At the r2SCAN+D3(BJ) level, ordered MoS$_{0.5}$Se$_{1.5}$ (space group P3m1, #156) (-1.5% equibiaxial strain in (0001)) shows a theoretical direct band gap of 1.387 eV.